DFT results

rev-vdW-DF2 predicts that an ordered monolayer of the phosphonic acid C11H26NO3P (R-PO(OH)2 → RPO3H* + ½ H2, R = 11-aminoundecyl) on bare Ir(111) (4.49 molecules per nm², 2 per cell) (remark: not checked against measurements) has a work function of the bare surface of 5.78 eV.